Computed values

Compound	Space group	Functional	Result
rhombohedral Ba3SrPtHg3	No. 166	r2SCAN+rVV10, from the optical spectrum	intraband plasma frequency 4.54 eV
LiScIrGa	F-43m	r2SCAN meta-GGA	atomic volume 15 A^3/atom
orthorhombic Li4Sr3Ge2Sb2	No. 71	DFT (PBE)	enthalpy of formation -0.7 eV/atom
orthorhombic Pb2IBr2Cl	No. 31	r2SCAN+rVV10	largest principal effective mass of holes 1.82 m_e; splitting between the top two valence bands at the VBM 0.00 eV; minimum interband spacing to the next-higher band over near-edge electron states 0.00 eV; smallest separation ΔE_min to the next band for near-edge hole states 0.00 eV; heavier-carrier mean m* 1.28 m_e; average effective mass m* of the heavier charge carrier relative to that of the lighter one 2.60